Crystal	Case	Functional	Shortest C-Rh distance (adsorbate C, surface Rh) [Å]	Shortest O-Rh distance (adsorbate O, surface Rh) [Å]	Largest Rh-C bond length inside the adsorbate [Å]	d$_{max}$(C-C) within the adsorbate [Å]	Largest Rh-O bond length inside the adsorbate [Å]	Largest C-O bond length inside the adsorbate [Å]
Rh(C2H4)2(acac) adsorbed on Rh(111) precovered with 7.6 CO per nm²	1.57 nm² cell, acac: acetylacetonate	rev-vdW-DF2	2.17	2.06	2.16	1.51	2.11	1.40